Computed values

[N12] In4HgSeTe2 (space group P2/m): density of states within about 0.4 eV of the Fermi level = 0.388 states/eV per atom
[r2SCAN] Co3Zn (space group P-6m2), (11-20) surface, 6.3 Å film: surface energy = 2.03 J/m²
[MVS] Sc4ZnC2Bi (space group P-6m2): density of states within about 0.4 eV of the Fermi level = 0.475 states/eV per atom
[HSE06] zirconium chromium germanide (ZrCrGe) (space group P-62m), (10-10) face, 11.7 Å thick: density of states within about 0.2 eV of the Fermi level = 0.354 states/eV per atom, spin polarisation near the Fermi level = -15.84 %, largest spin moment on one atom = 3.492 μB
[r2SCAN] barium copper indium sulfide (BaCu3InS4) (space group Ama2): lattice constant a = 10.56 Å, lattice constant b = 10.76 Å, lattice constant c = 6.683 Å
[BEEF-vdW] EuOF (space group R-3m), (0001) face, 12.8 Å thick: net moment = 2.00 μB per atom
[PBEsol] La-Ir-Au compound La2Ir2Au (space group P2/m): bulk modulus = 101 GPa
[HSE06] Zr-Ti-Al compound ZrTi2Al5 (space group C2/m), neutral aluminum-site vacancy (V_{Al}) (next to 6 Al, 4 Ti and 2 Zr), 32-atom supercell, elemental reference states (remark: doubtful: it includes the strain energy of another functional's geometry): defect formation energy = 2.88 eV
[PBEsol] chromium cobalt boride (Cr2CoB2) (space group P4/mbm), neutral boron-site vacancy (V_{B}), 40-atom supercell, elemental reference states: defect formation energy = 2.32 eV
[HSE06+D3] SnTeS4 (space group P2/m), 2D slab, 2-layer: ionization potential = 6.28 eV
[r2SCAN] Zr-Ir-Sn compound ZrIr4Sn6 (space group I-42m), (001) face, 14.4 Å thick: mean distance to the nearest neighbour = 2.643 Å, distance between the film's outermost nuclei = 14.16 Å, shortest distance between two atoms = 2.548 Å
[PBEsol] Au-Ag-Sn compound AuAgSn2 (space group P21/m), (001) face, 7.0 Å thick: work function = 4.02 eV